Task: estimate the HSE06 result for H_i in cubic cadmium(II) sulfide (F-43m).
Answer: H–S nearest-neighbour bond length for charge +1 1.33 Å